* amorphous InGaZnO4, O atom (bonded to 2 Ga; to 1 In and 2 Ga without the defect; 1.56 Å from the defect) at interstitial H (charge -1; as a hydroxyl; nearest metals Ga at 2.4 Å, Ga at 2.5 Å, Ga at 2.7 Å, In at 2.8 Å and Ga at 2.9 Å): r2SCAN (remark: not checked against measurements; a learned potential made the glass; it may ionize in a larger cell; metals trap two of the electrons, and in HSE06 such forms are almost never as stable as charge +1; without the cell's charged background, about 0.2 eV higher per unit of positive charge; with the core hole its sign may differ) ΔEB(O 1s, initial state) with respect to the pristine-film O average 0.17 eV, change in the atom's initial-state O 1s binding energy on introducing the defect -0.27 eV